With HSE06 ΔSCF on r2SCAN geometries, we obtain for an O atom (neighbours Ga at 1.93 Å (which has 4 O), In at 2.16 Å (5 O), In at 2.17 Å (6 O), In at 2.34 Å (6 O); 2.5 Å from the defect) at an O vacancy (charge 0; the missing O was bonded to 3 In and 1 Ga; nearest metals In at 1.8 Å, In at 2.0 Å, In at 2.2 Å, Ga at 2.4 Å and Ga at 3.3 Å) in amorphous-phase InGaZnO4 (remark: not checked against measurements; a learned potential made the glass) a XPS chemical shift ΔEb of the O 1s level relative to its mean in the defect-free film of 0.11 eV.